First-principles data

According to r²SCAN and r²SCAN+rVV10, ordered Mg$_{0.25}$Cd$_{0.5}$Zn$_{0.25}$Te in #82 (remark: signs depend on the cell's orientation) has an electro-optical coefficient r63 of 4.26 pm/V, an electro-optical coefficient r41 of 4.03 pm/V, an electro-optical coefficient r51 of 0.14 pm/V and an electro-optical coefficient r13 of 0.11 pm/V. At the r²SCAN level, TiRhSn in #8 (remark: signs depend on the cell's orientation) shows an electro-optical coefficient r11 of 1.02 pm/V, an electro-optical coefficient r53 of 0.42 pm/V, an electro-optical coefficient r62 of 0.32 pm/V and an electro-optical coefficient r13 of -0.07 pm/V. At the r²SCAN level, 2H-ZnSe (remark: signs depend on the cell's orientation) shows an electro-optical coefficient r33 of -2.68 pm/V, an electro-optical coefficient r13 of 1.24 pm/V and an electro-optical coefficient r51 of 1.19 pm/V. At the r²SCAN and r²SCAN+rVV10 level, InAl$_2$Sb$_3$ in #9 (remark: signs depend on the cell's orientation) shows an electro-optical coefficient r33 of -3.35 pm/V, an electro-optical coefficient r21 of -2.35 pm/V, an electro-optical coefficient r62 of -2.29 pm/V, an electro-optical coefficient r11 of 2.20 pm/V, an electro-optical coefficient r23 of 1.64 pm/V and an electro-optical coefficient r42 of 1.60 pm/V.